Computed values

Task: estimate the HSE result for SrGaAsO (P6$_3$mc, No. 186) (temperature: 300).
Answer: lattice thermal conductivity along c at 300 K by the Boltzmann equation in HSE06 4.51 W/(m K)

Q: What does r²SCAN give for La$_2$ZrO$_5$ (Pnma, No. 62)?
A: The density is 5.65 g/cm³, the energy above competing phases is 23 meV/atom and the cohesive energy is 7.21 eV/atom.